Calculated properties

Within PBEsol, of the electrons alone, at long wavelengths, rhombohedral Li₂GeWO₆ (space group R3) is found to have a real part of the refractive index of 2.304 and a birefringence of 0.052.